Computed values

Calculations on the elementary step *Si3H8 → *SiH3SiH2SiH2 + *H on Si-terminated C54-TiSi2(111) in the presence of 4.4 preadsorbed CH3CH(CH3)O per nm² (slab area 1.36 × 10⁻¹⁴ cm² per cell) with harmonic transition-state theory on optB88-vdW//rev-vdW-DF2 (remark: the same calculation in rev-vdW-DF2 missed its lab check on clean surfaces' barriers; the surface itself rearranges; the layer rearranges into a higher form than its reference, and a lower one may exist; the layer has a lower arrangement that the search missed; the saddle has no imaginary mode on a rigid slab; counts from the reactant's rearranged layer; the top may be too high, as its layer is in a higher form than the reactant's; the search may have missed a lower arrangement of the layer; the barrier may be too low, as DFT didn't follow the whole path) yield a common logarithm of the rate constant of the back reaction in s⁻¹ per site, at 300 °C and unit coverages of -4.2.

Calculations on Mg incorporated on the Al sublattice neighboring Zn incorporated on the Al sublattice (MgAl–ZnAl) in corundum (Al2O3) (lowest-energy configuration for each charge state) with DD-r2SCAN (remark: the supercell may bias an open shell's anisotropy; not checked against measurements) yield a biaxial strain coefficient of the formation energy ((001) plane, tensile strain positive) in charge state +1, Fermi energy at the valence-band maximum of -283 meV/%, a strain derivative of the defect formation energy for uniaxial stress along [100] (tensile strain positive), charge state +1, E_F at the VBM, minimum over defect orientations of -120 meV/% and a maximum strain derivative of the defect formation energy over orientations, uniaxial tension along [100], charge state +1, Fermi level at the VBM of -90 meV/%.